ordered Mg0.75Zn0.25O (Pm-3m, #221), neutral O-site vacancy (next to 6 Mg), 32-atom cell, from the pure elements
functional: MACE-MPA-0+D3(BJ) (machine-learned potential)
E_f: 7.8 eV

SnGeSi6 (P-42m), neutral Si-on-Ge antisite, 32-atom cell, from the pure elements
functional: GGA-PBEsol
E_f: 0.0 eV

ordered Hf0.5Ti0.5GeTe4 (Cm, #8), neutral Te-site vacancy (site 1 of 8), 36-atom cell, from the pure elements
functional: rVV10
E_f: 1.7 eV

ordered HfS0.5SeTe0.5 (P3m1, #156), neutral S-on-Se antisite (site 1 of 2), 24-atom cell, from the pure elements
functional: PET-MAD-S 1.6 (machine-learned potential)
remark: doubtful: it includes the strain energy of another functional's geometry
E_f: -0.4 eV

B2 TaW, neutral Ta-on-W antisite, 32-atom cell, W-rich
functional: PET-MAD-S 1.6 (machine-learned potential)
E_f: 0.3 eV

titanium palladium platinum germanide Ti4PdPt3Ge4 (P-43m, #215), neutral Pd-on-Ge antisite, 24-atom cell, from the pure elements
functional: SevenNet-l3i5 (machine-learned potential)
E_f: 1.0 eV

WMo3S6Se2 (P-6m2), neutral S vacancy (site 2 of 3), 36-atom cell, from the pure elements
functional: PBE+D3(BJ)
E_f: 3.3 eV

intermetallic Ti3TaAl8 (Cm, #8), neutral H at an interstitial site, 24-atom cell, from the pure elements
functional: GGA-PBEsol
E_f: 0.1 eV

hexagonal GeSb4Te7, neutral Te-on-Sb antisite (site 2 of 2), 36-atom cell, from the pure elements
functional: r²SCAN+rVV10+SOC
remark: doubtful: it includes the strain energy of another functional's geometry
E_f: 1.0 eV

ordered Hf0.5Zr0.5GeO4 (P422, #89), neutral Ge-site vacancy, 24-atom cell, from the pure elements
functional: SevenNet-0 (machine-learned potential)
E_f: 10.6 eV

CdHgZn2S4 (Cm), neutral Hg-on-Cd antisite, under +1% of biaxial strain in the (10-10) plane, 32-atom cell, from the pure elements
functional: GGA-PBE
remark: doubtful: it includes the strain energy of another functional's geometry
E_f: 0.8 eV

ordered Ga0.5Al0.5N (C222, #21), neutral N self-interstitial, under -1.5% of biaxial strain in the (110) plane ({100} on the underlying cubic axes), 32-atom cell, from the pure elements
functional: GGA-PBE
remark: doubtful: it includes the strain energy of another functional's geometry
E_f: 5.9 eV